1. CoNbGe2 (No. 129): MACE-MPA-0 (machine-learned potential) (remark: without LO-TO splitting) ω_max(Γ) 278 cm^-1
2. NbNi8 (I4/mmm): r²SCAN (remark: doubtful; without LO-TO splitting) ω_max(Γ) 280 cm^-1
3. HfNb2Sn (P21/m): GGA-PBEsol (remark: without LO-TO splitting) ω_max(Γ) 234 cm^-1
4. Ni2In2Bi (No. 156): MACE-MPA-0 (machine-learned potential) (remark: without LO-TO splitting) ω_max(Γ) 172 cm^-1
5. InAl2As3 (No. 9): PET-OMat-S (machine-learned potential) (remark: without LO-TO splitting) ω_max(Γ) 344 cm^-1
6. Ta2NbRu2Cu (No. 99): PET-OMat-S (machine-learned potential) (remark: doubtful: it relaxed to a cell whose proportions differ from the given one's by over 8%; without LO-TO splitting) ω_max(Γ) 198 cm^-1
7. KNa4I5 (Immm): GGA-PBEsol (remark: without LO-TO splitting) ω_max(Γ) 158 cm^-1
8. Pd3Au3Ag (No. 176): GGA-PBEsol (remark: without LO-TO splitting) ω_max(Γ) 191 cm^-1
9. Hg2ZnSTe2 (P3m1): GGA-PBEsol (remark: without LO-TO splitting) ω_max(Γ) 294 cm^-1
10. V2CoNi2Si4 (No. 107): r²SCAN (remark: without LO-TO splitting) ω_max(Γ) 381 cm^-1
11. PbCuF4 (No. 12): SevenNet-l3i5 (machine-learned potential) (remark: without LO-TO splitting) ω_max(Γ) 427 cm^-1
12. ordered Cd0.25Zn0.75S0.75Se0.25 (No. 8): PET-OMat-S (machine-learned potential) (remark: without LO-TO splitting) ω_max(Γ) 306 cm^-1